| Crystal | Symmetry | Case | Method | Result |
|---|---|---|---|---|
| Sr4Fe3WO12 | P4/mmm | - | r2SCAN+U | minimum Fe–O interatomic distance 1.89 Å; minimum W–O interatomic distance 1.90 Å; minimum Sr–O interatomic distance 2.70 Å |
| BaNpTaO₆ | P-31c | - | DFT-r2SCAN | hole eff. mass (ab plane) 7.0 m_e |
| La2Mg4PdCu | Amm2 | - | DFT-r2SCAN | (ρλ)_max (worst transport axis) 34.8 ×10⁻¹⁶ Ω m² |
| NaTl₂IrF₆ | Fm-3m | - | DFT-HSE06 | calculated smallest direct band-gap energy Eg,dir 3.65 eV; calculated electronic band gap Eg with SOC included 3.09 eV; calculated smallest direct gap including spin–orbit coupling (SOC) 3.09 eV |
| Li₂(SH)(SeH) | Pmc2₁ | - | DFT-r2SCAN | minimum H–S interatomic distance 1.34 Å; minimum H–Se interatomic distance 1.46 Å; minimum Li–S interatomic distance 2.50 Å |
| Co₄AmO₈ | C2/m | - | r2SCAN+U | occupation n_2p per O atom 4.9; EF-referenced center of mass of the occupied O 2p partial DOS -3.80 eV |
| KAgPdF6 | P312 | - | DFT-r2SCAN | electron effective mass m* 11.00 m_e |
| ErCl3 | C2/m | - | r2SCAN+rVV10 | hole eff. mass (2° from ab-plane normal) 0.89 m_e; hole effective mass mh* at 2° from [100] 4.7 m_e; hole effective mass along the b axis 5.8 m_e |
| Y₆NiSe₅ | C2/m | - | DFT-r2SCAN | shear modulus 44.9 GPa; modulus of elasticity 110 GPa; transverse contraction ratio 0.23; crystallographic density Dx 5.67 g/cm3; bulk modulus 66.8 GPa; universal elastic anisotropy index 0.39 |
| BaFeMo2O8 | C2/m | - | r2SCAN+U | net spin moment 0.33 μ_B/atom |
| TlAg₂CaF₈ | P2/m | - | DFT-r2SCAN | ΔHf -2.24 eV atom⁻¹ |
| Ba2Pd6BiSb | C2/m | 121Sb Mössbauer spectrum | r2SCAN+rVV10 | Sb isomer shift δ (vs. InSb) 2.33 mm/s; Sb Mössbauer quadrupole coupling constant e²qQ -4.74 mm/s; EFG Vzz (Sb) 10.8 ×10²¹ V/m²; Sb-site field-gradient asymmetry parameter 0.01 |
| SrCu₅In | I-4m2 | - | DFT-r2SCAN | ΔHf -0.03 eV atom⁻¹ |
| MgNb₄Rh₅ | P4/mmm | - | DFT-r2SCAN | ε2^inter(0.5 eV) 73; ε2^inter(0.75 eV) 37; ε2^inter(1 eV) 23; ε2^inter(1.25 eV) 19; ε2^inter(1.5 eV) 24; ε2^inter(2 eV) 34 |
| ScZrCuGa | F-43m | - | DFT-r2SCAN | occupation n_3d per Sc atom 1.9; EF-referenced center of mass of the occupied Sc 3d partial DOS -1.82 eV; occupation n_4d per Zr atom 3.2; EF-referenced center of mass of the occupied Zr 4d partial DOS -2.02 eV; occupation n_3d per Cu atom 9.7; EF-referenced center of mass of the occupied Cu 3d partial DOS -3.23 eV |
| I-Cu2WS4 | I-42m | - | r2SCAN+rVV10 | occupation n_3d per Cu atom 9.6; occupied Cu 3d band center relative to the valence band maximum -2.47 eV; occupation n_5d per W atom 4.8; occupation n_3p per S atom 4.5; occupied S 3p band center relative to the valence band maximum -3.36 eV |